Simulation summary

We ran DFT (r2SCAN) on a substitutional Mn atom (MnSi) in Si (elemental silicon) (total magnetization (μB): 4 for q = -1, 5 for q = -2) (remark: one charge would lose its carrier to a band; this method missed its lab check) and found that its (-/2-) thermodynamic transition level above the valence band edge is 0.90 eV and its (-/2-) thermodynamic transition level below the conduction band edge is -0.13 eV.
We ran PBEsol ΔSCF on r²SCAN+rVV10 geometries on a surface Mo atom (bonded to 10 Mo, and to Cl of the adsorbate; level with the adsorbate-free surface's top heavy atom; one of 3 alike) beside reacted HCl (split into Cl (on Mo) and H (on Mo)) on bare Mo(110) (coverage 0.89 per nm²) (remark: other products may be lower) and found that its Mo 3d5/2 XPS peak position on a Fermi-referenced binding-energy scale calibrated with one measured line is 227.73 eV and its Mo 3d5/2 binding energy shift relative to the substrate peak is -0.16 eV.
We ran transition-state theory on optB88-vdW//r²SCAN+rVV10 (no better than guessing on published processes) on the initial uptake of (2,4-dimethylpentadienyl)(ethylcyclopentadienyl)ruthenium after the inhibitor ethanol (100 Pa; a layer with a one-molecule gap in each cell wherever it stays) on bare TiN(100) versus amorphous SiO2 with 4.1 OH per nm² (precursor at 10 Pa) (remark: r2SCAN+rVV10 missed its lab check on sticking probabilities; first steps on ideal surfaces, not a film's selectivity; one patch of a glass that a learned potential made; the slab has a lower form; this approach missed its lab check on selectivity; uptake on SiO2 is rough; uptake on TiN(100) is rough) and found that its base-10 logarithm of the TiN(100)-to-SiO₂ uptake rate ratio at 250 °C is -34.3 and its base-10 logarithm of the TiN(100)-to-SiO₂ uptake rate ratio at 350 °C is -29.8.
When gaseous MoO2(SiH3)F is calculated with ωB97X-D3(BJ) (remark: a species has a lower, rearranged form), the total dipole moment is 1.85 D.
We ran r²SCAN on r²SCAN+rVV10 geometries on a C atom (bonded to 3 H and N; C-N 1.47 Å; one of 5 alike) of intact adsorbed ZrCp(NMe2)3 on am-InGaZnO₄ with a surface OH concentration of 6.9 per nm² (surface coverage 0.86 nm⁻²) (remark: one small patch, and a learned potential made the glass; the surface is metastable, as it has a lower form; at best metastable, as a reacted form is lower) and found that its initial-state Bader charge of C (no core hole) is 0.28 e, its Bader charge of C with the core hole (hole charge included) is -0.81 e, its increase in the adsorbate's Bader electron population with the core hole (an overestimate of the charge transfer) is 0.15 and its max–min spread in initial-state C 1s chemical shifts among like atoms is 0.52 eV.
When near-interfacial V_O defect with one N atom added, a-SiO₂ on a-InGaZnO₄, model #2 (at a depth of 1.7 Å in amorphous SiO₂ from interface 1) is calculated with DFT (r2SCAN) (remark: one site in one model; one charge is only metastable; the same calculation in HSE06 missed its lab check), the Et − Ev (0/-1), a-InGaZnO₄ is 1.65 eV.
We ran ωB97M-V//ωB97X-D3(BJ) on the product complex of the gas-phase ligand exchange Pt(CH3)3Cp + AlH3 → PtH(CH3)2Cp + AlH2(CH3) (singlet state) (remark: not checked against measurements) and found that its enthalpy minus the summed enthalpies of the isolated reactants, all at 298 K is -107.5 kJ mol⁻¹.
When the ligand transfer F* + AlCl(CH3)2 → CH3* + AlFCl(CH3), which hands CH3 to the added Hf atom (originally bonded to 6 F) on HfF4(100) with one added HfF4 unit (1.52 nm² cell) is calculated with r²SCAN+rVV10 (remark: this method missed its lab check on barriers; a higher saddle may lie on the way; the barrier may be largely the molecule's release from another site), the activation energy from the adsorbed state is 1.01 eV, the relative energy of the transition state, with the separated reactants as zero is -0.92 eV, the reverse activation energy from the adsorbed products is 0.26 eV and the overall barrier height with desorption, max(Ej − Ei) for state j after state i is 2.31 eV.
When the reaction Si-O + H2 → Si-H + H-O of one molecule with one Si-O bond in organosilicate glass (SiCOH) with 25% of the bridging O atoms replaced by CH₂ (Si₃₂C₁₆O₄₈H₃₂ supercell) (one bond chosen for a low TS, 1.63 Å long, coordination 3 O + 1 C at the attacked Si and 2 Si at the leaving O, angle at that O 127°) is calculated with transition-state theory on r²SCAN+rVV10 (remark: not checked against measurements; the glass is a bond-switching model; the highest of 2 saddles; no tunnelling or back reaction), the log10(A/s⁻¹) at 25 °C (ZPE term included in A) is 10.9, the log10(k/s⁻¹) at 400 °C, with the molecule already next to the bond is -7.2, the decadic logarithm of the rate in s⁻¹, normalised per bond, with the dissolved molecules in equilibrium with 1 bar of gas at 400 °C is -11.5, the log10(A/s⁻¹) at 400 °C (ZPE term included in A) is 10.9, the log10(k/s⁻¹) at 900 °C, with the molecule already next to the bond is 0.3 and the decadic logarithm of the rate in s⁻¹, normalised per bond, with the dissolved molecules in equilibrium with 1 bar of gas at 900 °C is -3.8.
When the B–F complex (BSi–FO) in α-quartz silicon(IV) oxide (space group P3₂21) (charge -1, spin 1/2, about C1 symmetry, nucleus: Si with 3 O at 1.65 Å, with the most spin) is calculated with hybrid DFT (HSE06) (remark: this charge is never the stable one; the isotropic part lacks core polarization), the Fermi-contact hyperfine coupling a for silicon-29 is -1550 MHz and the ²⁹Si anisotropic HFCC A_aniso (A∥ = A_iso + 2A_aniso) is -55.5 MHz.
We ran optB88-vdW//rev-vdW-DF2 on Ti(CH3CH(CH3)O)2 adsorbed on N/Ti-terminated TiN(100) (remark: the same calculation in rev-vdW-DF2 missed its lab check) and found that its formation energy (reference phases: Ti(s), CH₄(g), H₂O(g), H₂(g)) is 0.33 eV.
We ran r²SCAN+rVV10 on the reaction [C2H3O2]* + Hf(NO3)4 → NO3* + [C2H3O2]Hf(NO3)3* at a full inhibitor layer of acetic acid (bound by AcOH → C2H3O2* + ½ H2; 7.6 per nm²) on bare Ru(0001) slab (cell footprint 1.57 nm²) (remark: an inhibitor lifts off the surface, over an unknown barrier; an unconfirmed saddle) and found that its transition-state Bader charge of the reacting Ru atom is 0.20 e and its transition-state Bader charge of the reacting Hf atom is 2.70 e.
When wurtzite AlN with Lu on 4.17% of the cation sites (stress-free, one quasi-random Al46Lu2N48 cell) is calculated with DFT (r2SCAN) (remark: the same calculation in r2SCAN+rVV10 missed its lab check), the kt^2 is 7.2 %.
We ran B2GP-PLYP-D3(BJ)//ωB97X-D3(BJ) on gaseous B(CF3)2⁻ (triplet, anion of: bis(trifluoromethyl)boron) (remark: a ground state's spin is unsure) and found that its singlet–triplet splitting ΔEST (singlet minus triplet, no ZPE) is 0.16 eV.
When gaseous Si(nBu)F2 (name: butyldifluorosilicon) is calculated with CCSD(T)//ωB97X-D3(BJ), the adiabatic EA is 1.66 eV.
When InMe3 adsorbed on β-Si3N4(0001) with 6.0 F and 6.0 NH per nm² (molecular adsorbate, areal density 0.67 nm⁻²) is calculated with RPBE-D3//r²SCAN+rVV10 (remark: not checked against measurements), the adsorption energy (negative if bound) is -0.47 eV.
We ran DFT (r2SCAN) on a Zn atom (neighbours O at 1.95, 1.96, 2.05 and 2.18 Å; H at 1.83 Å; nearest metal Zn at 2.76 Å; 1.83 Å from the defect) at an O vacancy holding one H (charge -1; as H on metal; the missing O was bonded to 3 In and 1 Zn; nearest metals In at 1.7 Å, In at 2.3 Å, In at 2.5 Å, In at 2.5 Å and Zn at 3.5 Å) in amorphous In-Zn oxide (In:Zn = 1:1) (remark: such values missed their lab check; a learned potential made the glass; it may ionize in a larger cell; metals trap two of the electrons, and in HSE06 such forms are almost never as stable as charge +1) and found that its zinc-67 quadrupolar coupling C_Q is -11.1 MHz and its quadrupole asymmetry parameter η is 0.81.
When an O vacancy near the interface of amorphous HfO2 on amorphous InGaZn4O7 (0.8 Å into the amorphous HfO2 from interface 2, total charge 0, reaction: the O vacancy + H2 → 2 H on its cations) is calculated with DFT (r2SCAN) (remark: one path at one site in one model; not checked against measurements), the Ea,rev is 0.91 eV.
We ran RPBE-D3//r²SCAN+rVV10 on adsorbed NH₃ on the clean p(2×2)-reconstructed Si₀.₅Ge₀.₅(100) surface with buckled dimers (molecular adsorbate, areal density 0.82 nm⁻²) (remark: the same calculation in r2SCAN+rVV10 missed its lab check; one random arrangement of the alloy) and found that its adsorption energy (negative if bound) is -1.21 eV.
When the gas-phase dissociative electron attachment e⁻ + IrO2Br → IrOBr⁻ + O is calculated with B2GP-PLYP-D3(BJ)//ωB97X-D3(BJ) (remark: not checked against measurements; a ground state's spin is unsure; spin-contaminated), the 0 K thermochemical threshold energy is 2.79 eV.
We ran rev-vdW-DF2 on the elementary step *AlH(N(CH₃)₂) → *Al(N(CH₃)₂) + *H on the Al/Co termination of CoAl(110) and found that its transition-state Al–H bond length for the bond being broken is 2.31 Å, its magnitude of the TS imaginary frequency with the slab atoms held fixed is 398 cm-1 and its net atomic Bader charges summed over the adsorbate in the transition state is 0.67 e.
When a Zn atom (bonded to 2 Cl) of gaseous zinc dichloride (ZnCl2) (gas phase, single molecule) is calculated with PBEsol ΔSCF on r²SCAN+rVV10 geometries (remark: its lab check passed, but lacked some of these elements; its calibration, in a metal, may not carry over), the Zn 2p3/2 XPS binding energy on the vacuum scale with single-line experimental calibration is 1030.64 eV.
When a Mg atom occupying an Al lattice site (MgAl) in NiAl (nickel monoaluminide) (space group Pm-3m) is calculated with DFT (r2SCAN), the Mg Bader charge is 1.60 e, the magnetic moment on the Mg atom is 0.0 Bohr magnetons, the trace of the relaxation volume tensor is 3.2 Å³, the nearest Mg–Ni separation is 2.55 Å and the nearest Mg–Al separation is 2.86 Å.
When the P impurity in the coherent twin boundary (Σ3 [1-10](111) symmetric tilt) of FCC Ir (areal solute density 1.3 atoms/nm²) is calculated with RPBE (remark: the same calculation in r2SCAN missed its lab check), the lowest segregation energy E_seg,min with respect to the most stable solute site in bulk Ir (negative if bound) is -0.18 eV.
When a Ga atom (with a share of the trapped electrons; neighbours O at 1.88, 1.97, 1.98 and 1.99 Å; nearest metal Ga at 2.72 Å; 1.74 Å from the defect) at an O vacancy (charge 0; the missing O was bonded to 1 In and 2 Ga; nearest metals Ga at 1.6 Å, Ga at 1.7 Å, In at 2.2 Å, In at 3.3 Å and Ga at 3.5 Å) in amorphous In-Ga-O with In:Ga = 1:2 is calculated with DFT (r2SCAN) (remark: not checked against measurements; a learned potential made the glass; with the core hole its sign may differ), the initial-state Ga 1s core-level binding energy shift relative to the Ga average in the defect-free film is 0.34 eV and the ΔEB(Ga 1s, initial state) with respect to the same site in the defect-free cell is 0.23 eV.
We ran r²SCAN-D4/SMD//B3LYP-D4 on HF-induced Ga–O cleavage of Ga(OH)₂(H₂O)–OSn(OH)₃ in the aqueous phase (cluster representing an oxide of In, Ga, Zn or Sn, such as IGZO or ITO) (3 additional explicit water molecules, 1 M etchant, pathway in which the metal first binds the incoming group) (remark: this method missed its lab check; the metal has fewer neighbors than in many solids, so may react far more easily than its film; the metal may hold too few waters; ωB97M-V's barriers on metals are below measured ones; forms with a further bridge, which can be much lower, were left out) and found that its Δ‡G at 25 °C (greatest increase from the reactants or any preceding local minimum) is 44.1 kJ mol⁻¹ and its decadic logarithm of the Eyring–Polanyi rate per bond in s⁻¹ at 25 °C with etchant at 1 mol dm⁻³ is 5.1.
When the dissociative (e,2e) reaction of gas-phase RuCl₂(CO)₂ leading to neutral RuCl(CO)₂ and the Cl⁺ ion is calculated with CCSD(T)//ωB97X-D3(BJ) (remark: not checked against measurements), the 0 K thermochemical threshold energy is 15.73 eV.
We ran r²SCAN+rVV10//rev-vdW-DF2 on atomic Br adsorbed on Si-terminated tetragonal WSi2(112) (remark: the same calculation in rev-vdW-DF2 missed its lab check on binding energies) and found that its ΔG of adsorption at 200 °C and a pressure of 10 Pa, harmonic adsorbate model is -2.44 eV, its ΔG of adsorption at 300 °C and a pressure of 10 Pa, harmonic adsorbate model is -2.24 eV and its ΔG of adsorption at 400 °C and a pressure of 10 Pa, harmonic adsorbate model is -2.04 eV.
When an ordered monolayer of the silanetriol C18H40O3Si (O-H* + R-Si(OH)3 → O-Si(OH)2R* + H2O, R = octadecyl) on 4H-SiC(0001), with one OH on each top Si atom (Γ = 4.88 molecules nm⁻², 2/cell) is calculated with BEEF-vdW on rev-vdW-DF2 geometries (remark: not checked against measurements; on the hexagonally stacked one of this polytype's two terraces; the silanes aren't cross-linked), the per-molecule reaction energy ΔEr (from the uncoated surface and gaseous reactant, ΔEr < 0 favorable) is -0.34 eV.
When SiF₃–OSiH₃ + H₃O⁺(aq) (Si–O acid hydrolysis, SiO₂ cluster model) (extra explicit waters: 3, etchant: 1 M, mechanism: associative) is calculated with PBE0-D3(BJ)/SMD//B3LYP-D4 (remark: this method missed its lab check; probably too high, as the hydronium must stay beside the bond), the free energy of the pre-reaction complex with respect to the isolated reactants at 25 °C is 34.8 kJ mol⁻¹, the Gibbs energy of activation for TS1 measured from the separated reactants (Si-O formation and H transfer, 25 °C) is 57.1 kJ mol⁻¹, the Gibbs free energy of the first intermediate (adduct) relative to the separated reactants at 25 °C is 52.4 kJ mol⁻¹, the relative Gibbs energy of TS2 (hydrogen transfer, 25 °C, separated reactants as zero) is 64.2 kJ mol⁻¹, the relative free energy at 25 °C of the adduct formed as the second intermediate, with the sum of the isolated reactants set to zero is 59.4 kJ mol⁻¹ and the relative Gibbs energy of the third transition state (hydrogen transfer, 25 °C, separated reactants = 0) is 58.5 kJ mol⁻¹.
We ran r²SCAN+rVV10 on rescaled r²SCAN geometries on O at a vacancy trap on the Ti sublattice of TiSi₂ (titanium disilicide) (space group Cmcm) (O neighboring 3 Si, incl. Ti vacancy formation, μ_O from O₂(g), μ_Ti from pure Ti) (remark: not checked against measurements) and found that its dissolution energy neglecting zero-point vibrations is 1.19 eV and its solution energy E_sol with r²SCAN ZPE is 1.22 eV.
When a N self-interstitial (Nᵢ) in AlN (aluminium nitride) (charge -2, spin 1/2, about Cs symmetry, nucleus: N with 4 Al at 1.75 to 1.97 Å, with the most spin) is calculated with r²SCAN on HSE06 geometries (remark: this charge is never the stable one; in a test radical the isotropic part was over 25% off the all-electron value), the ¹⁴N Fermi contact hyperfine constant is 55.7 MHz and the nitrogen-14 anisotropic hyperfine parameter (A∥ − a)/2 is 23.8 MHz.